First-principles data

Q: What does rev-vdW-DF2 give for the reaction Mo(C6H6)(CO)3* → Mo(cyclo[CCHCHCHCHCH])(CO)3* + H* on Mo(110) precovered with 9.1 CO per nm² (1.75 nm² cell) (remark: this method missed its lab check on clean surfaces' barriers; the barrier may be too high, as the path starts above the reactants' lowest state; it binds differently on the clean surface)?
A: The change in apparent activation energy relative to the clean surface, both measured from the gas phase is 2.25 eV.